Computed values

r2SCAN on r2SCAN+rVV10 geometries gives a C atom (in C6H19N3Sb; bonded to 3 H and N; C-N 1.48 Å; one of 2 alike) of reacted Sb(NMe2)3 (turned into C6H19N3Sb (with H from the slab, on O)) on OH-terminated α-cristobalite SiO2(101) bearing 4.9 single Si–OH groups per square nanometer (coverage 0.61 per nm²) (remark: other products may be lower) an initial-state Bader charge of C (no core hole) of 0.32 e.